crystal & system & theory & remark & result \\
\hline
the reaction Mo(CH2CHCH2)Cp(CO)2* → Mo(cyclo[CCHCHCHCH])(CH2CHCH2)(CO)2* + H* on Mo(110) precovered with 2.9 CH2CHCH2 per nm² & 1.75 nm² cell & r²SCAN+rVV10//rev-vdW-DF2 & the same calculation in rev-vdW-DF2 missed its lab check on clean surfaces' barriers; the layer rearranges into a higher form than its reference, and a lower one may exist; an adsorbed state may be short-lived; the search may have missed a lower arrangement of the layer & energy barrier for the surface reaction from the adsorbed initial state 1.22 eV \\
clean c-TaN(100) substrate, distorted, after TaCl5 adsorption & coverage 0.65 per nm², intact & r²SCAN+rVV10 & this method missed its lab check; the thin slab distorts; the surface is metastable, as it has a lower form & adsorbate binding energy Eb (more negative = stronger binding) -5.77 eV \\
a-WO3 (4.1 OH/nm², model of W native oxide) vs. a-HfO2 (6.7 OH/nm²) & initial uptake of tetrakis(dimethylamido)hafnium after the inhibitor acetylacetone (enol) (100 Pa; a full layer wherever it stays), precursor at 10 Pa & transition-state theory on HSE06-D3(BJ)//r²SCAN+rVV10 (no better than guessing on published processes) & r2SCAN+rVV10 missed its lab check on sticking probabilities; first steps on ideal surfaces, not a film's selectivity; one patch of a glass that a learned potential made; the limits are for a further step that takes 1 s or no time; this approach missed its lab check on selectivity; uptake on HfO2 may be too low; uptake on oxidised W is rough & lower bound of log10 of the oxidized-W-to-HfO2 uptake-rate ratio at 150 °C 14.8; lower bound of log10 of the oxidized-W-to-HfO2 uptake-rate ratio at 250 °C 14.0; lower bound of log10 of the oxidized-W-to-HfO2 uptake-rate ratio at 350 °C 13.4; upper limit of log10 of the uptake rate on oxidised W over that on HfO2 at 150 °C 21.9; upper limit of log10 of the uptake rate on oxidised W over that on HfO2 at 250 °C 22.4; upper limit of log10 of the uptake rate on oxidised W over that on HfO2 at 350 °C 22.5 \\
1T-PtSe2 monolayer, free-standing, with one top-side Se point vacancy and one Mo atom & at the transition state for passing through & r²SCAN+rVV10 & - & energy cost of deforming the sheet 1.03 eV \\